Calculated properties

AgNO$_2$ in Imm2 by DFT-r2SCAN -> mass per unit volume 4.76 g/cm3, signed distance to the hull of all other phases (positive above) 102 meV atom⁻¹, cohesive energy E$_c$ 3.49 eV/atom [measured: density 4.453 g/cm³ (orthorhombic, 299 K)]
Cs2MnVI6 in Fm-3m by r²SCAN+U -> mass per unit volume 4.75 g/cm3, signed distance to the hull of all other phases (positive above) 65 meV atom⁻¹